Calculated properties

r2SCAN + a Boltzmann size-effect model gives Lu2Ni2In in Cmmm ((101) top surface, current along [10-1], single crystal with fully diffuse surfaces, with the a axis shorter than b) (remark: not checked against measurements; its bulk resistivity comes from a calculation that missed its lab check) a 295 K resistivity of a 5 nm-thick film of 28.5 μΩ cm, a 295 K resistivity of a 10 nm-thick film of 19.7 μΩ cm and a 295 K resistivity of a 20 nm-thick film of 15.2 μΩ cm.